An In atom (bonded to 5 O at 2.02 to 2.31 Å) in amorphous InGaZnO4 (cooled at 270 K/ps) (defect-free, quenched sample 5) was studied in r2SCAN with semicore states (remark: such values missed their lab check, which had only other elements; a learned potential made the glass), where its quadrupole coupling C_Q of ¹¹⁵In equals 322 MHz.